Computed values

| crystal | case | functional | remark | binding energy per atom against isolated adatoms (positive if bound) [eV] | energy to detach one atom as an isolated adatom [eV] | energy per atom relative to the bulk metal [eV] | binding energy per atom against free atoms (positive if bound) [eV] | energy to split into adsorbed clusters of 4 and 2 atoms [eV] | energy to split into adsorbed clusters of 3 and 3 atoms [eV] |
|---|---|---|---|---|---|---|---|---|---|
| Fe6 cluster on Cu(100) | lowest-energy structure found, unreacted with the surface | r2SCAN+rVV10 | this method missed its lab check; rests on an intact structure that is metastable against reacting with the surface | 0.68 | 0.82 | 1.03 | 3.86 | 0.94 | 1.13 |
| a 6-atom Ru cluster on fluorinated α-Al2O3(0001), with 15.3 bridging F per nm² | lowest form found, unreacted with the surface | rev-vdW-DF2 | the same calculation in r2SCAN+rVV10 missed its lab check | 3.79 | 5.13 | 3.25 | 3.91 | 5.97 | 6.94 |